First-principles data

Within PBEsol ΔSCF on r²SCAN+rVV10 geometries, a Si atom (bonded to 2 H, and to O and Al of the surface) of intact adsorbed SiH2 on clean (0001)-oriented α-Al2O3 surface (0.73 nm⁻² coverage) (remark: not checked against measurements; at best metastable, as a reacted form is lower) is found to have a shift in Si 2p3/2 core ionisation energy relative to silicon attached to 2 H in SiH2 gas of -3.02 eV.

Within PBEsol ΔSCF on r²SCAN+rVV10 geometries, a Si atom (in Cl3Si; bonded to 3 Cl, and to O of the surface) of reacted SiCl4 (split into Cl3Si (on O and Ti) and Cl (on Ti)) on clean anatase TiO2(101) (0.86 nm⁻² coverage) (remark: not checked against measurements; other products may be lower) is found to have a shift in Si 2p3/2 core ionisation energy relative to silicon attached to 4 Cl in SiCl4 gas of -1.42 eV.

A Si atom (in SiH3; bonded to 3 H, and to N of the surface) of reacted Si2H6 (split into H5NSi (with NH2 from the slab, with no bond to the surface) and SiH3 (on Si)) on NH2/H-terminated Si(100)-(2×1) (one of each per dimer, all NH2 on the same side of the dimer row) (0.85 nm⁻² coverage) was studied in r²SCAN ΔSCF on r²SCAN+rVV10 geometries (remark: not checked against measurements; other products may be lower), where its Si 2p3/2 binding energy minus that of Si bonded to 3 H and Si in gaseous Si2H6 equals -1.17 eV, its initial-state Si 2p3/2 CLS vs. Si with 3 H and one Si as nearest neighbors in Si2H6 vapor equals -0.39 eV and its final-state contribution to the Si 2p3/2 core-level shift relative to Si bonded to 3 H and Si in gas-phase Si2H6 equals -0.78 eV.

A Si atom (bonded to 2 H, and to 2 Si and Ti of the surface) of intact adsorbed SiH2 on pristine C54 TiSi2(001) (0.64 nm⁻² coverage) was studied in RPBE ΔSCF on r²SCAN+rVV10 geometries (remark: not checked against measurements; the thin slab distorts; the surface is metastable, as it has a lower form), where its shift in Si 2p3/2 core ionisation energy (binding energy plus adsorbate-free surface work function) relative to silicon attached to 2 H in SiH2 gas equals -4.88 eV.

Within RPBE ΔSCF on r²SCAN+rVV10 geometries, a Si atom (in SiH3; bonded to 3 H, and to 3 Ti of the surface) of the adsorbed product of the step SiH4 → SiH3* + H* on Ti(0001) (clean surface) (0.84 nm⁻² coverage) (remark: not checked against measurements; the product may have lower forms) is found to have a shift in Si 2p3/2 core ionisation energy (binding energy plus adsorbate-free surface work function) relative to silicon attached to 4 H in SiH4 gas of -3.34 eV.

Within CCSD(T) with a fixed core hole on r²SCAN+rVV10 geometries, a Si atom (bonded to 2 C and 2 Cl) of gaseous dichlorodimethylsilane (SiMe2Cl2) (molecule in isolation) is found to have a shift in Si 2p3/2 core ionisation energy relative to silicon attached to 4 H in SiH4 gas of 0.91 eV.

Within PBEsol ΔSCF on r²SCAN+rVV10 geometries, a Si atom (bonded to 2 F, and to 3 Cu of the surface) of intact adsorbed SiF2 on Cu(111) (clean surface) (1.14 nm⁻² coverage) (remark: not checked against measurements) is found to have a shift in Si 2p3/2 core ionisation energy (binding energy plus adsorbate-free surface work function) relative to silicon attached to 2 F in SiF2 gas of -4.32 eV.

Within r²SCAN ΔSCF on r²SCAN+rVV10 geometries, a Si atom (bonded to 2 F, and to O of the surface) of intact adsorbed SiF2 on (0001) surface of α-quartz (SiO2) with 9.7 geminal silanol groups per nm² (0.70 nm⁻² coverage) (remark: not checked against measurements) is found to have a shift in Si 2p3/2 core ionisation energy relative to silicon attached to 2 F in SiF2 gas of -2.19 eV, an initial-state Si 2p3/2 chemical shift referenced to Si bonded to 2 F atoms in the free SiF2 molecule of -0.80 eV and a screening contribution to the Si 2p3/2 binding energy shift with respect to Si bound to 2 F atoms in gaseous SiF2 of -1.39 eV.

Within PBEsol ΔSCF on r²SCAN+rVV10 geometries, a Si atom (bonded to 4 Ta of the surface) of reacted Si2Cl6 (split into ClSi (on Ta), 5 × Cl (on Ta) and Si (on Ta)) on Ta(110) (clean surface) (0.81 nm⁻² coverage) (remark: not checked against measurements; other products may be lower) is found to have a vacuum-referenced Si 2p3/2 binding-energy shift (work function of the adsorbate-free surface added) vs. gas-phase Si2Cl6 (Si bonded to 3 Cl and Si) of -6.04 eV.

Within r²SCAN ΔSCF on r²SCAN+rVV10 geometries, a Si atom (bonded to 3 H and N; Si-N 1.70 Å) of intact adsorbed trisilylamine on fluorinated monoclinic HfO2(-111) with a surface F density of 18.3 × 10¹⁴ cm⁻² (0.76 nm⁻² coverage) (remark: not checked against measurements; the surface is metastable, as it has a lower form; a bond of the surface opens) is found to have a Si 2p3/2 core-level shift with respect to gaseous SiH3(NSi2H6) (its Si bound to 3 H and N) of 0.07 eV, an initial-state Si 2p3/2 CLS vs. Si bonded to 3 H and N in gas-phase SiH3(NSi2H6) of 1.24 eV and a Si 2p3/2 CLS final-state contribution (ref. Si bonded to 3 H and N, gaseous SiH3(NSi2H6)) of -1.17 eV.

Within PBEsol ΔSCF on r²SCAN+rVV10 geometries, a Si atom (in SiH3; bonded to 3 H, and to O of the surface) of reacted SiH3Cl (split into SiH3 (on O) and Cl (on Zr)) on ZrO2(-111) (monoclinic, clean surface) (0.75 nm⁻² coverage) (remark: not checked against measurements; other products may be lower) is found to have a Si 2p3/2 core-level shift with respect to gaseous SiH3Cl (its Si bound to 3 H and Cl) of -1.72 eV.